{"formula": "Au2S4SiZn", "sg": "Pmn2_1", "xc": "DFT (PBEsol)", "formation energy per atom [eV/atom]": -0.4}